DFT results

According to PBEsol, a (100) slab of In (indium) [No. 139] (t_film = 8.4 Å) has an average nearest-neighbor distance of 3.218 Å and a slab thickness between the outermost nuclei of 6.430 Å. At the PBEsol level, a 2D sheet of WMoTeSe3 shows an average nearest-neighbor distance of 2.560 Å, an out-of-plane distance between the outermost atoms of 3.729 Å, a cell length a of 3.277 Å, a b-axis length of 6.043 Å, an average bond length from Te to its 3 closest atoms of 2.796 Å and an average bond length from Se to its 3 closest atoms of 2.542 Å. According to PBEsol, the OsSbSe (001) surface [No. 14] (t_film = 8.9 Å) has an average nearest-neighbor distance of 2.456 Å, a slab thickness between the outermost nuclei of 7.049 Å and a shortest interatomic contact of 2.374 Å. At the PBEsol level, the (110) surface of zinc-blende ZnS [F-43m] (15.1 Å film) shows an average nearest-neighbor distance of 2.289 Å, a slab thickness between the outermost nuclei of 13.57 Å and a shortest interatomic contact of 2.245 Å. According to PBE+D3(BJ), a 2D sheet of TaSSe [No. 160] (4-layer) has an average nearest-neighbor distance of 2.511 Å, an out-of-plane distance between the outermost atoms of 21.68 Å and a mean layer spacing of 6.141 Å. According to PBEsol, the layered LiMoO2 (11-20) surface [No. 166] (t_film = 8.3 Å) has an average nearest-neighbor distance of 2.002 Å, a slab thickness between the outermost nuclei of 7.100 Å and a shortest interatomic contact of 1.941 Å. According to PBE, the Ti3CN2 (10-10) surface [No. 164] (t_film = 7.9 Å) has an average nearest-neighbor distance of 1.986 Å, a slab thickness between the outermost nuclei of 6.612 Å and a shortest interatomic contact of 1.897 Å. At the PBE level, the (11-20) surface of Cd2ZnS3 [P3m1] (4.1 Å film) shows an average nearest-neighbor distance of 2.374 Å, a slab thickness between the outermost nuclei of 2.542 Å and a shortest interatomic contact of 2.267 Å. At the PBEsol level, the (100) surface of InGaAlSb3 [Imm2] (6.7 Å film) shows an average nearest-neighbor distance of 2.693 Å, a slab thickness between the outermost nuclei of 5.109 Å and a shortest interatomic contact of 2.648 Å. At the PBEsol level, the NaCuSe (100) surface [No. 129] (t_film = 8.1 Å) shows an average nearest-neighbor distance of 2.529 Å, a slab thickness between the outermost nuclei of 6.152 Å and a shortest interatomic contact of 2.368 Å. According to PBE, the Na6SbBi (11-20) surface [No. 187] (t_film = 8.1 Å) has an average nearest-neighbor distance of 3.101 Å, a slab thickness between the outermost nuclei of 5.513 Å and a shortest interatomic contact of 3.009 Å. At the PBEsol level, the (111) surface of antifluorite Mg2Sn [Fm-3m] (15.6 Å film) shows an average nearest-neighbor distance of 2.877 Å, a slab thickness between the outermost nuclei of 13.08 Å and a shortest interatomic contact of 2.818 Å. At the PBE level, the AuCu3Sn4 (10-10) surface [No. 164] (t_film = 11.0 Å) shows an average nearest-neighbor distance of 2.628 Å, a slab thickness between the outermost nuclei of 9.520 Å and a shortest interatomic contact of 2.510 Å. At the PBEsol level, the PtAu (11-20) surface [No. 166] (t_film = 8.4 Å) shows an average nearest-neighbor distance of 2.703 Å, a slab thickness between the outermost nuclei of 7.047 Å and a shortest interatomic contact of 2.630 Å. At the PBEsol level, the (11-20) surface of GaAlPSb [R3m] (8.3 Å film) shows an average nearest-neighbor distance of 2.426 Å, a slab thickness between the outermost nuclei of 7.267 Å and a shortest interatomic contact of 2.340 Å. At the LDA level, a 2D sheet of Ta3CrTe8 (remark: not the ground state) shows an average nearest-neighbor distance of 2.669 Å, an out-of-plane distance between the outermost atoms of 3.934 Å, a cell length a of 3.542 Å, a b-axis length of 12.26 Å and an average bond length from Te to its 3 closest atoms of 2.739 Å. According to PBEsol, the trigonal tellurium (0001) surface [No. 152] (t_film = 11.9 Å) has an average nearest-neighbor distance of 3.047 Å, a slab thickness between the outermost nuclei of 9.564 Å and a shortest interatomic contact of 3.045 Å. According to rev-vdW-DF2, a 2D sheet of SnGeSe2 [No. 11] (1L) has an average nearest-neighbor distance of 2.633 Å, an out-of-plane distance between the outermost atoms of 8.428 Å, a cell length a of 4.056 Å and a b-axis length of 4.443 Å. At the PBE level, the (100) surface of SnGeO4 [P-421m] (7.0 Å film) shows an average nearest-neighbor distance of 1.912 Å, a slab thickness between the outermost nuclei of 6.775 Å and a shortest interatomic contact of 1.833 Å. According to PBEsol, a thin film exposing the (10-10) face of Sr (strontium) (t ≈ 11 Å, outermost Sr atoms replaced with Pb) has an average nearest-neighbor distance of 3.562 Å, an out-of-plane distance between the outermost atoms of 6.307 Å and a substituent–host nearest-neighbor distance in the film of 3.321 Å. According to PBE, the rhombohedral bismuth (11-20) surface (t_film = 4.6 Å) has an average nearest-neighbor distance of 3.073 Å, a slab thickness between the outermost nuclei of 1.924 Å and a shortest interatomic contact of 3.073 Å. According to PBEsol, the BaNCSCl (010) surface [No. 11] (t_film = 6.9 Å) has an average nearest-neighbor distance of 1.962 Å, a slab thickness between the outermost nuclei of 5.175 Å and a shortest interatomic contact of 1.181 Å. At the PBEsol level, the YAgSb2 (100) surface [No. 129] (t_film = 6.4 Å) shows an average nearest-neighbor distance of 2.924 Å, a slab thickness between the outermost nuclei of 4.824 Å and a shortest interatomic contact of 2.746 Å. According to PBEsol, the (100) surface of β-Ga2O3 [C2/m] (11.9 Å film) has an average nearest-neighbor distance of 1.867 Å, a slab thickness between the outermost nuclei of 10.06 Å and a shortest interatomic contact of 1.831 Å.